First-principles data

Pd2InSb (palladium indium antimonide) [P-6m2], Ga(In) defect, substitution level 1/8 | DFT-r2SCAN | substitutional energy 0.15 eV
rock-salt PbSe [Fm-3m], Zr(Pb) defect, substitution level 1/16 | DFT-r2SCAN (remark: doubtful: the moment doesn't fit the electron count, so bands are partly filled on this k-mesh) | M_tot per cell 1 Bohr magnetons | largest local magnetic moment (spin contribution) 0.169 Bohr magnetons
HfO2 [P42/nmc], Fe substituting for Hf, 12.5% Fe | DFT-HSE06 | calculated widest gap in the density of states around E_F 2.236 eV | calculated E_gap (HOMO-LUMO) 1.406 eV | M_tot per cell 4 Bohr magnetons | largest local magnetic moment (spin contribution) 3.531 Bohr magnetons [experiment: undoped HfO2 (monoclinic, P21/c): band gap 5.7 eV]
TaFeAs (tantalum iron arsenide) [Pnma], vanadium on the tantalum site, substitution level 1/8 | DFT-r2SCAN | density of states within about 0.4 eV of the Fermi energy 0.527 states/eV per atom